{"formula": "reaction in water in which H2O2 oxidizes the Si–H bond of Si(SiH3)3–H (a molecular model of silicon)", "case": "6 further explicit waters, etchant at 1 mol/L, one-step oxidation", "xc": "ωB97M-V/SMD//B3LYP-D4", "remark": "this method missed its lab check", "ΔG‡ at 25 °C (maximum rise in G from the reactants or any prior minimum) [kJ mol⁻¹]": 147.1, "log10 of the pseudo-first-order Eyring rate constant per bond in s⁻¹ at 25 °C and 1 mol/L etchant": -13.0, "log10 of the bimolecular Eyring rate constant per bond (L mol⁻¹ s⁻¹, 25 °C, dilute limit)": -13.0}
{"formula": "ZB GaAs", "case": "(Si_Ga–v_Ga) defect complex, charge -1, spin 1/2, about C1 symmetry, nucleus: As with 4 Ga at 2.46 to 2.50 Å, 4.08 Å from the atom with the most spin", "xc": "r²SCAN on HSE06 geometries", "quadrupole coupling constant e²qQ/h of ⁷⁵As [MHz]": 16.8, "N↑ − N↓ in the atom's Voronoi cell [electrons]": 0.045}
{"formula": "single interstitial Sr atom in a-AlN", "case": "charge +2, mean over cells", "xc": "HSE06 on r²SCAN geometries", "remark": "not checked against measurements; a learned potential made the glass; a lower path may be missing", "overall barrier to travel 10 Å from the most stable position [eV]": 4.25}
{"formula": "a-InGaZnO (In:Ga:Zn = 1:3:6)", "case": "metal atom (of those within 4 Å) whose 1s level changes most at an O vacancy (charge +2)", "xc": "HSE06 on r²SCAN geometries", "remark": "such values missed their lab check, which had only other elements; a learned potential made the glass; most sites include a lasting rearrangement of the glass", "site-averaged magnitude of C_Q for ¹¹⁵In (6 sites with In in that position) [MHz]": 261, "¹¹⁵In nuclear quadrupole coupling constant C_Q (absolute value, minimum over 6 indium sites) [MHz]": 134, "highest absolute value of C_Q(¹¹⁵In) across 6 sites occupied by indium [MHz]": 330, "1σ width of the distribution of indium-115 quadrupolar coupling (C_Q) magnitudes over 6 In sites [MHz]": 69}
{"formula": "rutile SnO2", "case": "point defect Hg_Sn, net spin 2 μB at charge 0 and 1 μB at charge -1", "xc": "DD-r²SCAN", "remark": "such barriers missed their lab check, and real ones can be far lower", "Marcus-theory energy barrier to electron capture, initial charge 0 [eV]": 0.38, "ΔE_b for hole capture, q = -1 (classical, from potential energy curves along the configuration coordinate) [eV]": 0.63, "E_b (Marcus), hole capture, q = -1 [eV]": 0.49}
{"formula": "amorphous In-Ga oxide (In:Ga = 1:2)", "case": "O atom (neighbours Ga at 2.02 Å (which has 4 O), In at 2.10 Å (5 O), Ga at 2.20 Å (5 O), In at 2.23 Å (5 O); 2.4 Å from the defect) at an O vacancy (charge 0; the missing O was bonded to 3 In and 1 Ga; nearest metals Ga at 1.8 Å, In at 2.0 Å, In at 2.0 Å, In at 2.8 Å and In at 3.6 Å), 1 eV broadening, energy scale calibrated to ZnO's measured peak", "xc": "r²SCAN with half a core hole", "remark": "not checked against measurements; a learned potential made the glass", "X-ray absorption cross-section σ at O K-edge peak 1 of 3 [Mb]": 1.39, "O K-edge XAS intensity at the top of peak 2 of 3 (as a cross section) [Mb]": 0.81, "O K-edge absorption cross section at the 3rd of 3 peaks [Mb]": 0.47}
{"formula": "1 ML H(fcc)/Ru(0001)", "case": "C atom (bonded to 3 H and N) of intact adsorbed MeNH2, coverage 0.99 per nm²", "xc": "PBEsol ΔSCF on r²SCAN+rVV10 geometries", "remark": "its lab check passed, but had no case like this", "C 1s core-level binding energy relative to E_F (calibrated against one experimental peak) [eV]": 285.85}
{"formula": "h-BN", "sg": "P63/mmc", "case": "B on N's site next to interstitial H, at the measured lattice, charge +1, atom: B with 1 H at 1.29 Å, 2 N at 1.40 Å and 1 B at 1.84 Å, bonded to the defect's own B", "xc": "HSE06 ΔSCF on r²SCAN geometries", "remark": "such values missed their lab check, which had only other elements", "E_B(B 1s) − E_B(B 1s, perfect crystal) [eV]": 1.72}